I4/mmm VNi3(001) on Fm-3m Cu(100), fit 2 was studied in r2SCAN+rVV10, where its work of separation equals 4.99 J/m², its shortest distance across equals 2.52 Å and its contact potential equals 0.186 eV. Within r2SCAN meta-GGA, W in Al at 600 K is found to have a volume added per dissolved atom of -2.80 Å³.